Calculated properties

HSE06 gives cubic MgZn7Se8 (space group F-43m) a computed band gap in the presence of spin-orbit coupling of 2.28 eV, a ρ of 4.91 g/cm3 and a ΔE vs. competing phases of 8 meV/atom.
HSE06 predicts that Si8Te7S (space group R3m) has a computed band gap in the presence of spin-orbit coupling of 0.12 eV.
derived from HSE06 and from r2SCAN's bands fitted to HSE06's (with spin-orbit coupling) predicts that Mg2Zn3SeS4 (space group I-4m2) has a computed band gap in the presence of spin-orbit coupling of 3.47 eV.
r2SCANh gives CeZr6O14 (space group Pmm2) a computed band gap in the presence of spin-orbit coupling of 3.40 eV, a ρ of 6.27 g/cm3 and a ΔE vs. competing phases of 44 meV/atom.
HSE06 gives tetragonal Ba4Hf3TiO12 (space group P4/mmm) a computed band gap in the presence of spin-orbit coupling of 3.37 eV, a ρ of 7.81 g/cm3 and a ΔE vs. competing phases of 12 meV/atom.
r2SCAN's bands with HSE06's correction to the gap (with spin-orbit coupling) predicts that chalcopyrite lithium gallium telluride (space group I-42d) (temperature: 600, carriers: electrons, doping: 19) has a computed band gap in the presence of spin-orbit coupling of 2.28 eV. In the lab, LiGaTe2 (chalcopyrite, I-42d) shows a band gap of 2.41 eV (single crystal, 298 K).
r2SCAN's bands with HSE06's correction to the gap (with spin-orbit coupling) gives monoclinic Sr3Ga2As4 (space group C2/c) (temperature: 600, carriers: holes, doping: 19) a computed band gap in the presence of spin-orbit coupling of 1.32 eV.
r2SCAN gives tetragonal Cu2MgGeTe4 (space group I-42m) (temperature: 600, carriers: holes, doping: 19) a computed band gap in the presence of spin-orbit coupling of 0.23 eV.